## porous organosilicate glass (SiCOH) with two methyl groups to three Si (modelled as Si27C18O45H54), reaction Si-O + H2O → Si-OH + H-O of one molecule with one Si-O bond, at one 1.62 Å bond picked as typical, with the attacked Si bonded to 3 O and 1 C, and the leaving O to 2 Si at an angle of 141° to the bond
r2SCAN+rVV10 results
remark: not checked against measurements; the glass is a bond-switching model
pre-reactive complex energy relative to the separated reactants (free molecule and empty glass): -0.38 eV

## amorphous hydrogenated silicon carbonitride (a-SiCN:H) containing 39 at.% hydrogen (Si<sub>36</sub>N<sub>22</sub>C<sub>28</sub>H<sub>54</sub> model), reaction Si-H + HF → Si-F + H2 of one molecule with one Si-H bond, one representative 1.47 Å bond, attacked Si coordinated by 1 H and 3 N, leaving H by 1 Si
r2SCAN+rVV10 results
remark: not checked against measurements; the glass is a bond-switching model
pre-reactive complex energy relative to the separated reactants (free molecule and empty glass): -0.49 eV

## SiN:H (amorphous, H content 20 at.%, model Si<sub>44</sub>N<sub>62</sub>H<sub>26</sub>), reaction Si-N + H2S → Si-SH + H-N of one molecule with one Si-N bond, at one 1.79 Å bond picked for a low transition state, with the attacked Si bonded to 1 H and 3 N, and the leaving N to 1 H and 2 Si at angles of 119° and 126° to the bond
r2SCAN+rVV10 results
remark: not checked against measurements; the glass is a bond-switching model; includes a lasting rearrangement of the glass
pre-reactive complex energy relative to the separated reactants (free molecule and empty glass): 0.02 eV

## SiO<sub>2</sub> (amorphous, low density), reaction Si-O + H2O → Si-OH + H-O of one molecule with one Si-O bond, one representative site, d(Si–O) = 1.63 Å, ∠Si–O–Si = 136°, attacked Si bound to 4 O, leaving O to 2 Si
r2SCAN on r2SCAN+rVV10 geometries results
remark: not checked against measurements; the glass is a bond-switching model
pre-reactive complex energy relative to the separated reactants (free molecule and empty glass): 0.05 eV

## organosilicate glass (SiCOH) with CH2 as a quarter of its bridges (modelled as Si32C16O48H32), reaction Si-C + HCl → Si-Cl + H-C of one molecule with one Si-C bond, at one 1.85 Å bond picked as typical, with the attacked Si bonded to 2 O and 2 C, and the leaving C to 2 H and 2 Si at angles of 110°, 110° and 111° to the bond
r2SCAN on r2SCAN+rVV10 geometries results
remark: not checked against measurements; the glass is a bond-switching model
pre-reactive complex energy relative to the separated reactants (free molecule and empty glass): -0.28 eV

## amorphous SiO_x network with stoichiometry x = 1.5 (represented by Si<sub>44</sub>O<sub>66</sub>), reaction Si-Si + H2O → Si-OH + H-Si of one molecule with one Si-Si bond, selected typical bond: 2.33 Å, target Si coordination: 3 O and 1 Si, leaving Si coordination: 1 O and 3 Si, angles to the bond at the leaving atom: 104°, 108°, 114°
r2SCAN+rVV10 results
remark: not checked against measurements; the glass is a bond-switching model
pre-reactive complex energy relative to the separated reactants (free molecule and empty glass): -0.48 eV

## P2O5-SiO2 glass with an atomic ratio Si:P of 8:1 (model composition Si<sub>32</sub>P<sub>4</sub>O<sub>74</sub>), reaction P-O + HCl → P-Cl + H-O of one molecule with one P-O bond, one scissile bond of 1.6 Å selected for a low-lying transition state, with 4 O around the target P and 2 P around the leaving O, whose other bond is at 133° to it
rev-vdW-DF2 on r2SCAN+rVV10 geometries results
remark: not checked against measurements; the glass is a bond-switching model
pre-reactive complex energy relative to the separated reactants (free molecule and empty glass): -0.17 eV

## SiOCN (amorphous, 11 at% H, model formula Si<sub>40</sub>O<sub>40</sub>N<sub>18</sub>C<sub>10</sub>H<sub>14</sub>), reaction Si-O + HF → Si-F + H-O of one molecule with one Si-O bond, one representative site, d(Si–O) = 1.62 Å, ∠Si–O–Si = 120°, attacked Si bound to 3 O + 1 N, leaving O to 2 Si
rev-vdW-DF2 on r2SCAN+rVV10 geometries results
remark: not checked against measurements; the glass is a bond-switching model
pre-reactive complex energy relative to the separated reactants (free molecule and empty glass): -0.44 eV

## organosilicate glass (SiCOH) with CH3/Si = 1 (Si<sub>22</sub>C<sub>22</sub>O<sub>33</sub>H<sub>66</sub> model), reaction Si-CH3 + HCl → Si-Cl + CH4 of one molecule with one Si-CH3 bond, for one representative 1.84 Å Si–C bond, attacked Si coordinated by 3 O and 1 C, leaving C by 3 H and 1 Si, at 111°, 111° and 111° to the breaking bond
rev-vdW-DF2 on r2SCAN+rVV10 geometries results
remark: not checked against measurements; the glass is a bond-switching model
pre-reactive complex energy relative to the separated reactants (free molecule and empty glass): -0.50 eV

## amorphous Si<sub>28</sub>B<sub>6</sub>P<sub>4</sub>O<sub>75</sub> (BPSG, 3 B : 2 P : 14 Si), reaction P-O + H2O → P-OH + H-O of one molecule with one P-O bond, one reaction site chosen for a low transition state: 1.57 Å bond, attacked P 4-fold coordinated by O, leaving O linked to 1 P and 1 Si at 128° from the bond
rev-vdW-DF2 on r2SCAN+rVV10 geometries results
remark: not checked against measurements; the glass is a bond-switching model
pre-reactive complex energy relative to the separated reactants (free molecule and empty glass): -0.40 eV

## amorphous phase of Al<sub>2</sub>O<sub>3</sub>, reaction Al-O + H2S → Al-SH + H-O of one molecule with one Al-O bond, for one representative 1.75 Å Al–O bond, attacked Al coordinated by 4 O, leaving O by 3 Al, at 123° and 132° to the breaking bond
rev-vdW-DF2 on r2SCAN+rVV10 geometries results
remark: not checked against measurements; a learned potential made the glass; other bonds change too; the search is unsure in glasses with a metal
pre-reactive complex energy relative to the separated reactants (free molecule and empty glass): 2.24 eV

## amorphous SiBCN with 8% H (modelled as Si28B24N54C8H10), reaction Si-C + NH3 → Si-NH2 + H-C of one molecule with one Si-C bond, at one 1.81 Å bond picked as typical, with the attacked Si bonded to 2 N and 2 C, and the leaving C to 2 B and 2 Si at angles of 81°, 104° and 132° to the bond
r2SCAN on r2SCAN+rVV10 geometries results
remark: not checked against measurements; the glass is a bond-switching model; this glass's gap and easiest reactions may be those of defects
pre-reactive complex energy relative to the separated reactants (free molecule and empty glass): -0.47 eV